RPBE ΔSCF on r2SCAN+rVV10 geometries predicts that a surface Ni atom (bonded to 4 Si, and to Cl of the adsorbate; 0.1 Å above the adsorbate-free surface's top heavy atom) beside reacted SiCl4 (split into Cl3Si (on Ni and Si) and Cl (on Si)) on bare, unpassivated NiSi(010) (space group No. 62, Pnma setting, b shortest) (coverage 0.89 per nm²) (remark: its lab check passed, but had no case like this; the thin slab distorts; the surface is metastable, as it has a lower form; other products may be lower) has a Ni 2p3/2 BE shift from the substrate signal of -0.87 eV.